Task: estimate the r²SCAN result for Co2C (space group Pnnm) (-0.75% biaxial strain in the (001) plane).
Answer: longest distance from C to its first shell of neighbours 1.885 Å and strain normal to the (001) plane 0.669 %

Q: What does HSE06 give for Al₄CO₄ (space group Cmc2₁, orthorhombic)?
A: The longest distance from C to its first shell of neighbours is 1.955 Å.

Q: What does r²SCAN+D3(BJ) give for CH₅NO₂ (space group Pc, monoclinic) (at 2 GPa)?
A: The longest distance from C to its first shell of neighbours is 1.106 Å and the change in volume is -9.013 %.

Q: What does r²SCAN+rVV10 give for CHgN₂ (space group P2₁/c, monoclinic) (-1.5% biaxial strain in the (010) plane)?
A: The longest distance from C to its first shell of neighbours is 1.277 Å and the strain normal to the (010) plane is 1.233 %.

Task: estimate the r²SCAN result for C₄Ti₂V₃ (space group C2/m, monoclinic) (at 4 GPa).
Answer: longest distance from C to its first shell of neighbours 2.133 Å and change in volume -1.625 %

Q: What does r²SCAN give for CGe₅Si₂ (space group Cmm2, orthorhombic) (at 16 GPa)?
A: The longest distance from C to its first shell of neighbours is 2.025 Å and the change in volume is -12.06 %.

Q: What does r²SCAN give for C₃Mg₂ (space group Pnnm, orthorhombic)?
A: The longest distance from C to its first shell of neighbours is 1.323 Å.

Task: estimate the r²SCAN result for CGe₃PbSi₃ (space group Pmm2, orthorhombic) (+3.6% biaxial strain in the (100) plane).
Answer: longest distance from C to its first shell of neighbours 1.930 Å and strain normal to the (100) plane -1.292 %

Task: estimate the r²SCAN+D3(BJ) result for C₆N₄ (space group P2₁/c, monoclinic) (at 1.5 GPa).
Answer: longest distance from C to its first shell of neighbours 1.415 Å and change in volume -9.997 %

Q: What does PBEsol give for AgCNS (space group C2/c, monoclinic) (at 16 GPa)?
A: The longest distance from C to its first shell of neighbours is 1.168 Å and the change in volume is -26.12 %.

Q: What does r²SCAN give for CN₂VW₂ (space group C2, monoclinic) (at 5 GPa)?
A: The longest distance from C to its first shell of neighbours is 2.160 Å and the change in volume is -1.252 %.

Task: estimate the r²SCAN result for CGe₅ (space group P2₁, monoclinic) (+4.5% uniaxial strain along [010]).
Answer: longest distance from C to its first shell of neighbours 2.172 Å and mean transverse strain -2.191 %